We ran DFT (PBEsol) on MgPt6Sn in P4/mmm and found that its lowest optical phonon at the zone centre (negative if imaginary) is 75.58 cm⁻¹, its resistivity from phonons at 300 K (in the basal plane) is 26.14 μΩ cm, its resistivity from phonons at 300 K (along c) is 26.09 μΩ cm, its electron-phonon coupling constant λ is 0.417 and its electrons' mean free path at 300 K is 4.794 nm.